[HSE06] triclinic SrSbVO₅ [P1̄, #2], (100) biaxial strain, ε = -2%: computed band gap = 3.4 eV
[SevenNet-l3i5 (machine-learned potential)] cubic TiRh₇ [Fm3̄m, #225]: average volume per atom = 14 A^3/atom
[GFN1-xTB (tight binding)] B6NP5 [Pmm2], +1.5% biaxial strain in the (001) plane: effective mass of electrons = 0.97 mₑ
[r²SCAN] monoclinic Ge₃SiC₂ [Cm, #8], under an applied pressure of 2.5 GPa: distance from Si to its farthest first-shell neighbor = 1.906 Å, ΔV/V_0 = -1.873 %
[PET-MAD-S 1.6 (machine-learned potential)] orthorhombic PdSiSe [Pca2₁, #29]: bulk modulus B = 110 GPa
[SevenNet-l3i5 (machine-learned potential)] orthorhombic ZrCrSb [Pnma, #62], [010] axis strained uniaxially by +1.6%: ΔE vs. the undeformed cell = 0.568 meV per atom, longitudinal stress in uniaxial tension (+) or compression (−) = 0.603 GPa
[HSE06] trigonal TaW₄MoAs₆ [P3m1, #156], [0001] axis strained uniaxially by +1.6%: computed band gap = 0.0 eV
[PBEsol+SOC] rhombohedral Fe₂Co₂Al [R3̄m, #166]: electronic DOS in a window of about ±0.2 eV centered on the Fermi energy = 0.558 states/eV per atom, highest spin magnetic moment among all atomic sites = 2.395 μB, maximum on-site orbital magnetic moment (absolute value) = 0.052 μB
[EAM (force field)] tetragonal TaW₂Mo₅ [P4₂/mmc, #131]: G_VRH = 121.9 GPa, modulus of elasticity (Hill average) = 319.2 GPa, highest Γ-point phonon frequency of the simulation cell = 272.4 cm-1, energy relative to the I4/mmm ordering = 4.423 meV per atom, Voigt-Reuss-Hill Poisson ratio ν_VRH = 0.309, aggregate compressional wave velocity V_P = 5.752 km s⁻¹
[rigid-ion Morse (force field)] antipolar orthorhombic ZrO₂, (001) biaxial strain, ε = -0.8%: ΔE vs. the undeformed cell = 2.318 meV per atom, mean in-plane stress (negative in compression) = -4.095 GPa
[HSE03] tetragonal YTiVIr₂ [I4̄m2, #119]: average volume per atom = 18 A^3/atom
[r2SCANh] tetragonal Zn₃Pb₂S₄Se [I4̄m2, #119]: computed band gap = 0.6 eV
[MACE-MPA-0+D3(BJ) (machine-learned potential)] orthorhombic C₂H₂N₂S [Pnma, #62], under an applied pressure of 8 GPa: average volume per atom = 10 A^3/atom
[OFR2] tetragonal ScTiCo₂ [P4/mmm, #123]: electronic DOS in a window of about ±0.2 eV centered on the Fermi energy = 0.417 states/eV per atom, mean Fermi speed = 4.666 10⁵ m/s, spin polarization near the Fermi level = 65.27 %, highest spin magnetic moment among all atomic sites = 0.893 μB
[MACE-MPA-0 (machine-learned potential)] monoclinic Li₃NpS₄ [C2/c, #15]: E_form = -1.3 eV/atom
[HSE06] orthorhombic Mn₂Fe₂Pd₃ [Imm2, #44] (remark: doubtful: it includes the strain energy of another functional's geometry): E_form = 0.0 eV/atom